ScTiCu4In2 (P4/mmm); DFT-LDA; density of states within about 0.4 eV of the Fermi level 0.361 states/eV per atom
Au2Zn3 (Fdd2), (010) surface, 13.2 Å film; mBEEF (remark: doubtful: it includes the strain energy of another functional's geometry); surface energy 0.9 J/m2
V3Mo2Cr4 (P-3m1), (10-10) surface, 3.6 Å film; MACE-MPA-0 (machine-learned potential); surface energy 2.9 J/m2
Ge6SSeTe4 (P1), neutral vacant Te site (site 1 of 4), 24-atom cell, from the pure elements; DFT (PBEsol); formation energy 2.1 eV
ordered RuCl2.5I0.5 (Amm2), neutral Xe in an interstitial position, 32-atom cell; MVS; density of states within about 0.4 eV of the Fermi level 0.625 states/eV per atom
MoNi2 (I4/mmm); MACE-MPA-0 (machine-learned potential); shear modulus (Hill average) 60.93 GPa; Young's modulus (Hill average) 165.3 GPa; elastic constant C11 312.2 GPa; elastic constant C12 92.08 GPa; elastic constant C13 156.5 GPa; elastic constant C33 295.4 GPa
Zr3GeO8 (I-42m), Re substituting for Zr (4-fold site), 8.33% Re; DD-r2SCANH (remark: doubtful); computed widest gap near the Fermi level 2.464 eV
LuF3 (Pm-3m), neutral Cu interstitial, 32-atom cell, Lu-rich; MACE-MPA-0 (machine-learned potential); formation energy 3.0 eV
NbMo3S4Se4 (Pmm2), neutral Se-on-Mo antisite (site 1 of 3), 24-atom cell; HLE17; density of states within about 0.4 eV of the Fermi level 0.495 states/eV per atom
ScCu3Ga2 (P6_3/mmc), Ti substituting for Sc, 1 in 6; r2SCAN meta-GGA; lattice constant a 4.131 Å; lattice constant c 11.57 Å; mean distance from the doped site to its 14 nearest neighbours 2.841 Å; change in volume per atom -1.158 %
InGa4As4Sb (010) (Imm2), 8.3 Å film; HSE12; computed smallest direct gap 1.615 eV
Ta2Si (I4/mcm), Ir substituting for Si, 1 in 8; BEEF-vdW; substitution energy 0.4 eV
SbSeCl (R-3m), sheet, 2 layers; DFT-LDA; computed band gap 1.1 eV
HgPb2Br4 (C2/m); r2SCAN meta-GGA; hole mass (harmonic mean over directions) 0.475 m_e
Pb2Sn2S3Se (10-10) (R-3m), 4.8 Å film; DFT-LDA; electron affinity 4.5 eV
SnPtO4 (010) (Cmmm), 13.2 Å film; r2SCAN+D3(BJ)-ATM (remark: doubtful); work function 6.3 eV